DFT results

We ran r²SCAN on Sr2AuGa4Ge3 in P-4m2 and found that its shortest Ga–Ge bond length is 2.55 Å, its shortest Au–Ga bond length is 2.63 Å and its shortest Sr–Au bond length is 3.40 Å.
When KNO2 in Cm is calculated with r²SCAN, the shortest N–O bond length is 1.26 Å and the shortest K–O bond length is 2.74 Å.
We ran r²SCAN on RhPdPtSn in F-43m and found that its shortest Pd–Pt bond length is 2.74 Å, its shortest Rh–Pd bond length is 2.74 Å and its shortest Rh–Sn bond length is 2.74 Å.
We ran r²SCAN on Sr3Ag3Zn in C2/m and found that its shortest Ag–Zn bond length is 2.65 Å, its shortest Ag–Ag bond length is 2.87 Å and its shortest Sr–Ag bond length is 3.25 Å.
We ran r²SCAN+rVV10 on Rb2Ag2MgBr6 in C2/m and found that its shortest Ag–Br bond length is 2.56 Å, its shortest Mg–Br bond length is 2.65 Å and its shortest Rb–Br bond length is 3.43 Å.
When Ag5NpBr12 in P-1 is calculated with r²SCAN+rVV10, the shortest Ag–Br bond length is 2.60 Å and the shortest Np–Br bond length is 2.77 Å.
We ran r²SCAN+rVV10 on C7H12Ag3N3O6S in P-1 and found that its shortest N–H bond length is 1.02 Å, its shortest C–H bond length is 1.08 Å, its shortest C–O bond length is 1.26 Å, its shortest C–C bond length is 1.38 Å, its shortest O–S bond length is 1.46 Å and its shortest Ag–N bond length is 2.09 Å.
We ran r²SCAN on Ti8C4Bi in C2/m and found that its shortest Ti–C bond length is 2.10 Å and its shortest Ti–Bi bond length is 3.13 Å.
We ran r²SCAN on RbTlBeF4 in P21/m and found that its shortest Be–F bond length is 1.54 Å, its shortest Tl–F bond length is 2.72 Å and its shortest Rb–F bond length is 2.78 Å.
We ran r²SCAN on PrSc(BO3)2 in R-3 and found that its shortest B–O bond length is 1.38 Å, its shortest Sc–O bond length is 2.11 Å and its shortest Pr–O bond length is 2.44 Å.
We ran r²SCAN on LiTb5Sn3 in P63/mcm and found that its shortest Tb–Sn bond length is 3.09 Å, its shortest Li–Tb bond length is 3.23 Å and its shortest Tb–Tb bond length is 3.25 Å.
We ran r²SCAN on YZr2Al2 in P4/mbm and found that its shortest Al–Al bond length is 2.65 Å, its shortest Zr–Al bond length is 2.89 Å and its shortest Y–Al bond length is 3.19 Å.